Computed values

We ran ωB97M-V//ωB97X-D3(BJ) on gaseous Mg(OH)(OMe) (name: hydroxo(methoxo)magnesium) and found that its O 2p weight in the hole orbital created by vertical ionization is 76 %, its H 1s weight in the hole orbital created by vertical ionization is 15 %, its C 2p weight in the hole orbital created by vertical ionization is 6 % and its r.m.s. radius of the orbital that loses an electron on vertical ionisation is 1.3 Å.

We ran transition-state theory on optB88-vdW//r²SCAN+rVV10 on the reaction [C4H7O]* + Hf(MeCp)2Me(OMe) → Me* + [C4H7O]Hf(MeCp)2(OMe)* (Hf(MeCp)2Me(OMe) = methoxo(methyl)bis(methylcyclopentadienyl)hafnium) at a full inhibitor layer of butanal (bound by butanal → C4H7O* + ½ H2; 3.8 per nm²) on clean Ru(0001) surface (surface cell area 1.57 nm², p = 10 Pa) (remark: not checked against measurements; a product has no bond to the surface, and might desorb; an unconfirmed saddle; the product can fall back, so it assumes a further step that takes 1 s; with estimated vibrations) and found that its lg(r_net / s⁻¹) per site, competing pathways excluded, T = 150 °C is -9.6, its lg(r_net / s⁻¹) per site, competing pathways excluded, T = 250 °C is -8.6 and its lg(r_net / s⁻¹) per site, competing pathways excluded, T = 350 °C is -7.9.

We ran rev-vdW-DF2 on intralayer Ni interstitial in free-standing monolayer 1T-PtSe₂ (remark: the same atoms are lower as another defect; such values missed their lab check) and found that its E(+/0) - E_VBM is 0.08 eV, its E_CBM - E(+/0) is 1.23 eV and its defect level ε(+1/0) with respect to the vacuum level is -5.78 eV.

We ran harmonic transition-state theory on rev-vdW-DF2 on the reaction CH3C(CH2)CH3* → CH3C(CH2)CH2* + H* on Al-terminated RuAl(100) precovered with 1.9 tmm per nm² (1.07 nm² cell, tmm: trimethylenemethane) (remark: this method missed its lab check on clean surfaces' barriers; any barrier to entering the layer is left out) and found that its common logarithm of the reaction probability per surface collision from the gas phase at 300 °C, layer blocking not included is -6.4.